formula  symmetry  method  mean atomic volume [Å³ per atom]
Cu1 Ni4 Se5  No. 160  r2SCAN+rVV10  16.6